[DFT (r2SCAN)] hexagonal Cs2AuCdSb in P63/mmc: total magnetic moment per atom = 0.00 μB per atom
[DFT (r2SCAN)] Pd2As in Cmc21: total magnetic moment per atom = 0.00 μB per atom
[r2SCAN+rVV10] rhombohedral KHf3Bi5 in R3m: V/N = 33.9 Å^3/atom
[DFT (PBE)] cubic BaPdAg in P213: calculated Eg = 0.00 eV
[DFT (r2SCAN)] Mg3Ag12Cd3Al2 in R3: volumetric mass density = 8.13 g cm⁻³, signed distance to the hull of all other phases (positive above) = 17 meV atom⁻¹, E_coh = 2.60 eV atom⁻¹, Fermi-level density of states = 0.21 per eV per atom
[DFT (r2SCAN)] hexagonal NaSnN in P63mc: total magnetic moment per atom = 0.00 μB per atom
[hybrid DFT (HSE06)] Li2BiSeBr3 in R3m: calculated Eg = 2.08 eV
[PBEsol with the coupling to phonons] tetragonal ScOs2Si2 in I4/mmm: γ = 9.09 mJ/(mol K²)
[DFT (r2SCAN)] hexagonal WFeP2 in P63/mmc: total magnetic moment per atom = 0.00 μB per atom
[DFT (r2SCAN)] tetragonal AuPbBi in P4/nmm: V/N = 28.6 Å^3/atom
[G0W0 with spin-orbit coupling] Y(CO3)Cl in P-6m2: calculated Eg = 8.02 eV
[r2SCAN+rVV10, averaged at 300 K] rhombohedral NbHSe2 in R3m: average hole effective mass = 1.05 mₑ
[r2SCAN+rVV10] trigonal Pb2SeBr2 in P-3m1: lowest optical phonon frequency ω_opt(Γ) = 40 1/cm, maximum phonon frequency ω_max at Γ (with NAC) = 157 1/cm, mean infrared-active phonon frequency = 59 1/cm
[DD-r2SCANH with spin-orbit coupling] orthorhombic In3AsSe2I2 in Imm2: DD-r²SCANH Eg(min. direct) − Eg(fundamental) = 0.00 eV
[hybrid DFT (HSE06)] rhombohedral PbBi2S4 in R-3m: calculated smallest valence-to-conduction band separation at the same k-point = 1.34 eV, bandgap calculated with spin–orbit coupling (SOC) = 0.72 eV
[r2SCAN+rVV10] GeAsTe3 in R-3: V/N = 30.1 Å^3/atom
[DFT (r2SCAN)] orthorhombic lead difluoride (PbF2) in Amm2: hydrostatic charge constant (dh) = 38.4 pC/N, minimum principal piezoelectric strain coefficient for a field along the polar axis = -16.2 pC/N, maximum shear-mode piezoelectric charge coefficient = 55.4 pC/N, max. thickness-shear k² = 11.4 %
[r2SCAN with independent particles and G0W0's gap] triclinic Na2(BF4)(BH4) in P1, gap: G0W0, wavelength: 157, thickness: 500: difference in optical absorption threshold between polarizations = 0.54 eV, α(157 nm) = 0.00 per μm, ε∞ (IPA) = 1.87, Abbe number = 106.6
[r2SCAN+rVV10, averaged at 300 K] cubic Mg3SbI3 in Pm-3m: average hole effective mass = 0.58 mₑ
[PBE0] orthorhombic CsMoO2(AsO4) in Fddd: V/N = 16.9 Å^3/atom
[AMSET in r2SCAN with spin-orbit coupling] orthorhombic Na4CdO3 in Imm2, temperature: 300, carriers: electrons, doping: 19: AMSET-predicted Seebeck coefficient α at 300 K for 10¹⁹ cm⁻³ electron doping = -156 uV/K
[DFT (r2SCAN)] CaOSe in P-43m, element: Se: average screening contribution to the Se 3d5/2 shift = 0.98 eV
[r2SCAN+rVV10] rhombohedral perovskite rubidium germanium iodide (remark: without LO-TO splitting): ω_max(Γ) = 131 1/cm
[DFT (PBEsol)] cubic Ti2MoTc in Fm-3m: ΔHf = -0.25 eV atom⁻¹
[hybrid DFT (HSE06)] AlSbO4 in P21212: total magnetic moment per atom = 0.00 μB per atom
[DFT (r2SCAN)] Ruddlesden-Popper Sr2CoO4: volumetric mass density = 5.54 g cm⁻³, signed distance to the hull of all other phases (positive above) = 10 meV atom⁻¹, E_coh = 5.11 eV atom⁻¹, Fermi-level density of states = 0.29 per eV per atom
[rev-vdW-DF2] monoclinic rubidium triiodide (RbI3) in C2/m: V/N = 45.0 Å^3/atom
[r2SCAN+rVV10] hexagonal Nd5Sb3 in P63/mcm (remark: 4f moments left out): total magnetic moment per atom = 0.00 μB per atom
[self-consistent phonons (a learned potential corrected by PBEsol, on DFT's structure as the potential relaxed it when warm)] orthorhombic Ba2NF in Pmmn, temperature: 300: static ω_min in the superlattice (300 K, SCPH, PBEsol-corrected MLIP) = -12 1/cm, static frequency of the softest cell-doubling phonon at 300 K (SCPH, PBEsol-corrected potential) = 12 1/cm, static frequency ω of the lowest-lying q = 0 optical phonon at T = 300 K by SCPH on a PBEsol-corrected potential = -12 1/cm, static-limit frequency of the lowest optical phonon at Γ, if it is IR-active, at 300 K from SCPH with a PBEsol-corrected interatomic potential = -12 1/cm, SCPH anharmonicity score at 300 K for the structure relaxed by a PBEsol-corrected machine-learned interatomic potential = 0.40, atomic volume at 300 K from SCPH with a PBEsol-corrected machine-learning potential = 22.64 Å^3/atom
[DFT (r2SCAN)] rhombohedral Ni3CdGaS2 in R-3m: volumetric mass density = 6.58 g cm⁻³, E_coh = 3.85 eV atom⁻¹, Fermi-level density of states = 0.213 per eV per atom
[DFT (r2SCAN)] CaFeN in P42/mmc: total magnetic moment per atom = 0.00 μB per atom
[r2SCAN, static, by perturbation theory] Rb2BeTiO4 in Cc: static Kurtz–Perry coefficient dKP = 3.69 pm/V, static SHG coefficient d for parallel polarizations in the optimal direction = 5.27 pm/V